Task: estimate the r2SCAN+rVV10 result for Co4Ga3Ge (R3).
Answer: density of states N(E) averaged over approximately EF ± 0.4 eV 0.655 states/eV per atom, spin polarization near the Fermi level -54.02 % and largest on-site spin moment 1.000 μB

Q: What does vdW-DF2 give for a (001)-oriented surface of Ta2Ru (No. 139) (thickness t = 19.3 Å) (remark: doubtful: it includes the strain energy of another functional's geometry)?
A: The specific surface energy is 3.03 J m⁻².

Q: What does r2SCAN meta-GGA give for Sc4Co5RhSn4 (Pm)?
A: The density of states N(E) averaged over approximately EF ± 0.4 eV is 0.649 states/eV per atom and the ΔE_mix vs. R3m Sc2Rh3Sn2 and R3m Sc2Co3Sn2 is 7.470 meV atom⁻¹.

Q: What does DFT (PBEsol) give for Al5PSb4 (R3m) (remark: doubtful: the gap is so narrow that the bands may be inverted)?
A: The directional harmonic mean hole mass ⟨1/mh*⟩⁻¹ is 0.196 mₑ.